Calculated properties

Formula & Case & Functional & Remark & Result \\
\hline
the gas-phase dissociation Ta(NEt)H3 → TaH3 + NEt & - & r2SCAN-D4//ωB97X-D3(BJ) & not checked against measurements & 0 K bond dissociation energy 6.43 eV \\
Li and Sc co-doped wurtzite ZnO (25% and 25% of cation sites, respectively) & stress-free, one quasi-random Zn24Li12Sc12O48 cell & r2SCAN+rVV10 & - & effective coordination of O atoms 4.0; mean bond distance of O to its bonded neighbours 1.997 angstrom \\
In-substituted polar orthorhombic ZrO₂ with In on 6.25% of cation sites and 1.56% of the O sites vacant to compensate it & (111) film at -2% biaxial strain, one quasi-random Zr30In2O63 cell & r2SCAN+rVV10 & not checked against measurements & direction-averaged clamped-strain static permittivity 23.9; low-frequency dielectric constant along the growth direction at constant strain 25.0; mean optical dielectric constant 5.00; static k value along the long a-axis at fixed strain 19.9; low-frequency dielectric constant along [010], clamped cell 24.3; static dielectric tensor component ε33 at fixed strain, with 3 along the polar axis c 27.5 \\
an isolated pair of neutral S and Ti atoms & lowest electronic state found, relative to the separate atoms & scalar-relativistic ωB97M-V & not checked against measurements & energy relative to the separated atoms at R = 0.15 Å 12028.3 eV; energy relative to the separated atoms at R = 0.2 Å 6900.5 eV; energy relative to the separated atoms at R = 0.25 Å 4418.0 eV; energy relative to the separated atoms at R = 0.3 Å 2968.6 eV; energy relative to the separated atoms at R = 0.35 Å 2024.1 eV; energy relative to the separated atoms at R = 0.4 Å 1427.4 eV \\